{"formula": "gas-phase dissociative ionization e⁻ + MoMeCl5 → MoCl5⁺ + CH3 + 2 e⁻", "xc": "r²SCAN-D4//ωB97X-D3(BJ)", "remark": "not checked against measurements", "thermodynamic threshold energy at 0 K [eV]": 9.32}
{"formula": "H interstitial in an amorphous Ga-Zn mixed oxide (Ga:Zn = 5:1 by moles of metal)", "case": "174-atom sample no. 6", "xc": "HSE06 (relaxed in HSE06) + transition-state theory with r²SCAN prefactors", "remark": "a learned potential made the glass; the activation energy is too high, to judge by measurements", "log10 diffusion coefficient (cm²/s) of the defect with charge +1 at T = 100 °C": -25.3, "log10 diffusion coefficient (cm²/s) of the defect with charge +1 at T = 200 °C": -20.0, "log10 diffusion coefficient (cm²/s) of the defect with charge +1 at T = 300 °C": -16.5, "log10 diffusion coefficient (cm²/s) of the defect with charge +1 at T = 400 °C": -14.0}
{"formula": "dissociative attachment process e + RuOCl3 → Cl⁻ + RuOCl2 in the gas phase", "xc": "ωB97M-V//ωB97X-D3(BJ)", "remark": "not checked against measurements; a ground state's spin is unsure", "thermodynamic threshold energy at 0 K [eV]": -1.44}
{"formula": "additional nickel atom in the amorphous Si3N4 matrix", "case": "charge 0, mean over cells", "xc": "DD-PBE0 on r²SCAN geometries", "remark": "not checked against measurements; a learned potential made the glass; charge or spin leaves the guest in some cells; the guest binds to a flaw of the glass in some cells", "ΔE‡ for 10 Å migration from the lowest-energy site [eV]": 2.47}
{"formula": "dissociation of adsorbed Ir(CH2CHCH) into adsorbed Ir and adsorbed CH2CHCH on the mixed Al/Ir-terminated IrAl(110) surface", "xc": "rev-vdW-DF2", "breaking Ir-C bond distance at the TS [Å]": 3.00, "imaginary frequency of the transition state (magnitude, rigid slab) [cm-1]": 105, "q_Bader(ads) at the TS [e]": -1.58, "ZPVE correction to the forward barrier height [eV]": -0.06}
{"formula": "isolated neutral He–Tl atom pair", "case": "lowest electronic state found, relative to the separate atoms", "xc": "scalar-relativistic Hartree-Fock", "remark": "not checked against measurements; lacks spin-orbit coupling, which matters here", "pair potential V(r) at r = 1.2 Å [eV]": 12.85, "pair potential V(r) at r = 1.3 Å [eV]": 8.862, "pair potential V(r) at r = 1.4 Å [eV]": 6.200, "pair potential V(r) at r = 1.5 Å [eV]": 4.395, "pair potential V(r) at r = 1.6 Å [eV]": 3.151, "pair potential V(r) at r = 1.8 Å [eV]": 1.660}
{"formula": "(2×1) Si(100) with H on every dimer atom, one each", "case": "etch step (*Si)2(*SiH)SiF + H2O(g) → (*Si)(*SiH)SiF(OH) + *SiH (H2O breaking the Si-Si back bond), 1.18 nm² cell", "xc": "transition-state theory on HSE06-D3(BJ)//r²SCAN+rVV10", "remark": "r2SCAN+rVV10 missed its lab check on barriers", "log10 of the reaction rate per free site (s⁻¹) from the gas at 1 Torr and 25 °C": -16.3, "log10 of the reaction rate per free site (s⁻¹) from the gas at 1 Torr and 250 °C": -8.4, "log10 of the reaction rate per free site (s⁻¹) from the gas at 1 Torr and 600 °C": -4.0, "log10 of the kinetic constant in s⁻¹ for the adsorbed molecule passing over the barrier at 25 °C": -11.2, "log10 of the kinetic constant in s⁻¹ for the adsorbed molecule passing over the barrier at 250 °C": -1.6, "log10 of the kinetic constant in s⁻¹ for the adsorbed molecule passing over the barrier at 600 °C": 3.6}
{"formula": "(Zn, Zr)-codoped w-AlN with Zn on 4.17% and Zr on 4.17% of cation sites", "case": "stress-free, one quasi-random Al44Zn2Zr2N48 cell, single domain", "xc": "HSE", "remark": "not checked against measurements", "piezoelectric coefficient e33 [C/m2]": 1.68, "piezoelectric coefficient e31 [C/m2]": -0.62, "piezoelectric coefficient e15 [C/m2]": -0.32, "effective piezoelectric stress coefficient e31,f of a clamped film [C/m2]": -1.18}
{"formula": "β-PtO2", "sg": "Pnnm", "xc": "rev-vdW-DF2", "remark": "not checked against measurements", "E_form [eV/atom]": -0.61, "experiment": "PtO2 (phase not stated): formation enthalpy -134 kJ/mol (298 K)"}
{"formula": "amorphous In-Ga-Zn oxide (In:Ga:Zn = 1:3:2)", "case": "In atom (neighbours O at 2.06, 2.12, 2.15 and 2.17 Å; H at 1.82 Å; nearest metal Zn at 2.95 Å; 1.82 Å from the defect) at interstitial H (charge -1; as H on metal; nearest metals In at 1.8 Å, Ga at 2.7 Å, Ga at 2.7 Å, Zn at 2.8 Å and Zn at 2.9 Å)", "xc": "LAK ΔSCF on r²SCAN geometries", "remark": "not checked against measurements; a learned potential made the glass; usually not the lowest form at this charge; without the cell's charged background, about 0.2 eV higher per unit of positive charge", "ΔBE(In 3d) relative to the In mean in the defect-free film [eV]": -0.57}
{"formula": "α-cristobalite SiO2(101) terminated by 4.9 non-geminal single silanol groups per nm²", "case": "reaction O-HfCl3* + H2O + H2O → O-HfCl2(OH)* + HCl + H2O (co-reactant's ligand exchange; following O-H* + HfCl4 → O-HfCl3* + HCl; the grafted Hf is bonded to one O and one OH of the surface), 1.63 nm² cell", "xc": "r²SCAN+rVV10", "remark": "this method missed its lab check on barriers; a lower path may exist; the saddle may be that of another motion", "activation energy from the adsorbed state [eV]": 1.37, "ΔE_TS with reactants at infinite separation as reference [eV]": -0.56, "reverse barrier height with respect to the products in their adsorbed state [eV]": 0.08, "overall kinetic barrier for reaction and desorption (largest cumulative climb between any state and a later one) [eV]": 2.16}
{"formula": "one aluminum atom on an unsupported, defect-free monolayer of 1H-WSe2", "xc": "HSE06+rVV10 on r²SCAN+rVV10 geometries", "remark": "not checked against measurements", "energy barrier for passing through the monolayer from the landing site [eV]": 2.27}
{"formula": "reduced-density amorphous InGaZnO4 (ρ = 5.53 g cm⁻³)", "case": "O atom (neighbours Ga at 1.88 Å (which has 4 O), Zn at 2.02 Å (4 O), Zn at 2.18 Å (6 O), In at 2.23 Å (5 O); 3.04 Å from the defect) at an O vacancy (charge +1; the missing O was bonded to 2 In and 1 Ga; nearest metals In at 2.0 Å, Ga at 2.0 Å, In at 2.7 Å, Ga at 2.9 Å and Zn at 3.3 Å)", "xc": "LAK on r²SCAN geometries", "remark": "a learned potential made the glass; this form is never the stable one in HSE06", "atomic s spin population ρ_s in the PAW sphere [electrons]": 0.004, "p-orbital spin population in the atom's PAW sphere [electrons]": 0.082}
{"formula": "(2×1) phase of H-covered Ge(001)", "case": "reaction SiH2Cl2(g) + H* → SiHCl2* + H2(g) (exchange with a surface group; the two bonds swap partners) at a surface Ge atom, 2.56 nm² cell", "xc": "r²SCAN+rVV10", "Si–Ge distance for the bond formed in the reaction, in the product [Å]": 2.37}
{"formula": "AlMe2(OiPr) adsorbed on Si0.5Ge0.5(100), with OH on each dimer's Si and H on its Ge, on alternate sides of the row", "case": "coverage 0.82 per nm², intact", "xc": "RPBE-D3//r²SCAN+rVV10", "remark": "not checked against measurements; one random arrangement of the alloy; counts from the monomer, though the vapour can be largely dimers; at best metastable, as a reacted form is lower in r2SCAN+rVV10", "adsorption energy, defined as E(adsorbate/surface) − E(surface) − E(free adsorbate) [eV]": -1.09}
{"formula": "Ge-Ge bond oxidation by HO2⁻ in water (Ge cluster model GeH2(GeH3)-GeH3)", "case": "3 further explicit waters, etchant at 1 mol/L, one-step oxidation", "xc": "DLPNO-CCSD(T)/CBS//B3LYP-D4 plus ωB97M-V/SMD solvation", "remark": "this method missed its lab check; ωB97M-V's barriers for Ge and SiGe are far above those from measured etch rates", "ΔG‡ at 25 °C (maximum rise in G from the reactants or any prior minimum) [kJ/mol]": 114.1, "log10 of the per-bond transition state theory rate in s⁻¹ at 25 °C in 1 M etchant": -7.2}
{"formula": "gaseous [MoMe5]2", "xc": "ωB97M-V//PBE0-D3(BJ)", "remark": "spin-contaminated; a ground state's spin is unsure", "spin multiplicity of the ground state": 1}
{"formula": "SiC (polytype 4H, P63mc) with 7.6×10²⁰ cm⁻³ of Al impurities at 1.56% occupancy of the C sublattice", "case": "periodic array of neutral dopants, site beside 4 Si (hexagonal), at the undoped r2SCAN lattice, site symmetry 3m, no spin-orbit coupling", "xc": "r²SCAN", "remark": "not checked against measurements; another form is close in energy, and other methods may prefer it", "calculated mean energy of the second-lowest minority-spin impurity band in the gap (above the valence band edge) [eV]": 1.41, "calculated bottom of the second-lowest minority-spin impurity band in the gap (above the valence band edge) [eV]": 1.15, "calculated top of the second-lowest minority-spin impurity band in the gap (above the valence band edge) [eV]": 1.62, "filling of the second-lowest minority-spin impurity band in the gap [%]": 50, "share on Al of the second-lowest minority-spin impurity band in the gap [%]": 20, "site-projected weight on the neighbors of Al (second in-gap impurity band from the bottom, minority spin) [%]": 31}
{"formula": "clean (110) surface of molybdenum", "case": "reaction MoO2Br2 → MoO2Br2* (between the inhibitors) at a full inhibitor layer of bis(dimethylamino)dimethylsilane (bound by SiMe2(NMe2)2 → SiC6H17N2* + ½ H2; 2.0 per nm²), 1.54 nm² cell", "xc": "r²SCAN+rVV10", "remark": "not checked against measurements; the inhibitors move aside, over an unknown barrier; the top may be a constrained point on the way into the layer", "ΔE‡ relative to the separated reactants [eV]": -1.43}
{"formula": "Hf(MeCp)2Me(OMe) adsorbed on β-Si3N4(0001) with 6.0 F and 6.0 NH per nm²", "case": "coverage 0.67 per nm², intact", "xc": "rev-vdW-DF2//r²SCAN+rVV10", "remark": "not checked against measurements", "adsorption energy, defined as E(adsorbate/surface) − E(surface) − E(free adsorbate) [eV]": -0.60}
{"formula": "Mo(NtBu)2(NMe2)2 adsorbed on 4H-SiC(0001), with one OH on each top Si atom", "case": "coverage 0.56 per nm², intact", "xc": "r²SCAN+rVV10", "remark": "not checked against measurements; an idealized termination", "adsorption energy, defined as E(adsorbate/surface) − E(surface) − E(free adsorbate) [eV]": -0.88}
{"formula": "Al6Re", "sg": "Cmcm", "case": "interstitial Al", "xc": "PBEsol + defect scattering theory", "remark": "not checked against measurements; only the initial slope, as a whole at.% may add far less; a host atom left its site as it relaxed; another form has nearly the same energy", "isotropic average of the dilute-limit defect resistivity per at.% [μΩ cm per at.%]": 57.8}
{"formula": "amorphous 1:1:2 indium-gallium-zinc oxide", "case": "Zn atom (bonded to 4 O at 1.91 to 2.08 Å), defect-free, quenched sample 3", "xc": "r²SCAN with semicore states", "remark": "such values missed their lab check; a learned potential made the glass; the sign means little, as η is near 1", "⁶⁷Zn NQCC (C_Q) [MHz]": 18.6}
{"formula": "gas-phase reaction of TiI4 with (CH3)3CNH2 to form Ti((CH3)3CNH)I3 by proton transfer and HI elimination", "xc": "ωB97M-V//ωB97X-D3(BJ)", "κ_Eck at 100 °C for the highest-lying TS": 1.9, "κ_Eck at 200 °C for the highest-lying TS": 1.5, "κ_Eck at 300 °C for the highest-lying TS": 1.3, "κ_Eck at 400 °C for the highest-lying TS": 1.2}
{"formula": "OH-terminated amorphous HfO2 (6.7 OH nm⁻²)", "case": "reaction triazole → C2H2N3* + H* (by N-H scission; triazole = 1,2,4-triazole), 1.19 nm² cell, gas at 10 Pa", "xc": "transition-state theory on r²SCAN+rVV10", "remark": "this method missed its lab check on sticking probabilities; one patch of a glass that a learned potential made; the product can fall back, so it assumes a further step that takes 1 s; with estimated vibrations", "log10 of the net turnover frequency in s⁻¹ at 150 °C, neglecting competing reactions": -3.5, "log10 of the net turnover frequency in s⁻¹ at 250 °C, neglecting competing reactions": -3.0, "log10 of the net turnover frequency in s⁻¹ at 350 °C, neglecting competing reactions": -4.2, "log10 of the net turnover frequency in s⁻¹ at 450 °C, neglecting competing reactions": -5.5}
{"formula": "the aqueous conversion of [Zr(C2H5O7P2)(OH)(H2O)4] (dodecahedral, singlet, ligand bound by 3 phosphoryl O, protonated at alcohol O and phosphoryl O) to [Zr(C2H6O7P2)(OH)2(H2O)2] (octahedral, singlet, ligand bound by 2 phosphoryl O, protonated at alcohol O and phosphoryl O ×2)", "case": "balanced by liquid water; ligand, in any protonation state: 1-hydroxyethane-1,1-diphosphonate", "xc": "ωB97M-V/SMD//B3LYP-D4 with 12 explicit outer waters and a learned potential's vibrations", "remark": "not checked against measurements; unsure by about 10 kJ/mol", "ΔG°(25 °C) [kJ/mol]": 6.0}
{"formula": "MoS⁺ formation from gas-phase MoSF (e⁻ + MoSF → MoS⁺ + F + 2e⁻)", "xc": "CCSD(T)//ωB97X-D3(BJ)", "remark": "not checked against measurements; some of this molecule's thresholds have a large triples correction; spin-contaminated", "thermodynamic threshold energy at 0 K [eV]": 12.97}
{"formula": "bare monoclinic WO3(001)", "case": "etch step CH3F(g) → CH3 (on 1 O) + F (on 1 W) (CH3F breaking its C-F bond), 1.08 nm² cell", "xc": "r²SCAN+rVV10", "remark": "not checked against measurements", "activation energy from the adsorbed state [eV]": 1.71, "saddle-point energy relative to the separated reactants [eV]": 0.92, "reverse activation barrier, E_a,rev [eV]": 1.78}
{"formula": "the gas-phase dissociative electron attachment e⁻ + CF3SF5 → SF5CF2 + F⁻", "case": "parent molecule: trifluoromethylsulfur pentafluoride", "xc": "PBE0-D3(BJ)//ωB97X-D3(BJ)", "remark": "not checked against measurements", "thermodynamic threshold energy at 0 K [eV]": 1.85}
{"formula": "gaseous Pd(PF3)2", "case": "name: bis(trifluorophosphine)palladium", "xc": "ωB97M-V//ωB97X-D3(BJ)", "energy change on structural relaxation of the cation after vertical ionization [eV]": -0.90, "anion relaxation energy (E_relaxed − E_neutral geometry) [eV]": -0.26}
{"formula": "AlMe2(OiPr) adsorbed on bare W(110)", "case": "coverage 0.88 per nm², intact", "xc": "rev-vdW-DF2", "remark": "the same calculation in r2SCAN+rVV10 missed its lab check; counts from the monomer, though the vapour can be largely dimers; at best metastable, as a reacted form is lower in r2SCAN+rVV10", "adsorption energy, defined as E(adsorbate/surface) − E(surface) − E(free adsorbate) [eV]": -2.60}
{"formula": "amorphous Si36F8O68 representing fluorosilicate glass (SiOF) with 7 at.% F", "case": "reaction Si-F + HBr → Si-Br + HF of one molecule with one Si-F bond, at one 1.58 Å bond picked as typical, with the attacked Si bonded to F at 1.58, O at 1.60, O at 1.60 and O at 1.63 Å, and the leaving F to 1 Si", "xc": "transition-state theory on r²SCAN+rVV10", "remark": "not checked against measurements; the glass is a bond-switching model; no tunnelling or back reaction", "decadic logarithm of the kinetic prefactor in s⁻¹ with the zero-point vibrational term at 900 °C": 11.9}